Task: estimate the transition-state theory on rev-vdW-DF2//r²SCAN+rVV10 result for MoCl5 adsorbed on a full inhibitor layer of phenol (bound by phenol → C6H5O* + ½ H2; 5.6 per nm²) on clean TiN (100) facet (supercell area 1.78 nm², p_gas = 10 Pa) (remark: not checked against measurements; its electronic state is in doubt; the adsorbed precursor is ionized, so this holds only at about one per cell; with estimated vibrations).
Answer: log₁₀ of the equilibrium fractional surface coverage of the undissociated molecule at 400 °C, reactions excluded -6.0

Task: estimate the transition-state theory on rev-vdW-DF2//r²SCAN+rVV10 result for H2 adsorbed on a-HfO₂ (6.7 OH/nm²) after dissociative adsorption of WCl₅ into WCl₄* and Cl* (supercell area 1.19 nm², p_gas = 10 Pa) (remark: not checked against measurements; one patch of a glass that a learned potential made).
Answer: log₁₀ of the equilibrium fractional surface coverage of the undissociated molecule at 250 °C, reactions excluded -8.5

Task: estimate the transition-state theory on r²SCAN+rVV10 result for HfCl4 adsorbed on a full inhibitor layer of (3-aminopropyl)triethoxysilane (bound by APTES → SiC7H18NO2* + C2H5O*; 1.3 per nm²) on pristine W(110) (supercell area 1.48 nm², p_gas = 10 Pa) (remark: not checked against measurements; the adsorbed precursor has a lower state, perhaps behind a barrier; the reference layer relaxed to a lower form; with estimated vibrations).
Answer: log₁₀ of the equilibrium fractional surface coverage of the undissociated molecule at 250 °C, reactions excluded -8.7

Q: What does transition-state theory on r²SCAN+rVV10 give for tricarbonyl(trimethylenemethane)ruthenium adsorbed on a full inhibitor layer of butanethiol (bound by BuSH → C4H9S* + H*; 0.7 per nm²) on amorphous SiO₂ dried to 1.4 free OH per nm², with strained Si atoms exposed (supercell area 1.45 nm², p_gas = 10 Pa) (remark: not checked against measurements; one patch of a glass that a learned potential made; the slab has a lower form; with estimated vibrations)?
A: The log₁₀ of the equilibrium fractional surface coverage of the undissociated molecule at 250 °C, reactions excluded is -7.2.